{"compound": "Mg₂O₆SiSn", "space_group": "C2/m", "method": "r²SCAN", "remark": "doubtful: the cell and its end members may not have kept one structure", "MgSiO₃–MgSnO₃ mixing energy (Cmcm endmembers as reference) [meV/atom]": 49.06}